- Ag2WMoO6 (Fm-3m): r2SCAN meta-GGA least plasma energy over polarisations 4.80 eV, ratio of the second-greatest to the greatest of the three principal plasma energies 1, share of sunlight that a flat surface absorbs 50 %, transmittance of daylight through a film 200 nm thick 9 %, plasmonic quality −ε1/ε2 at 555 nm 0.00, reflectance at 555 nm 6 %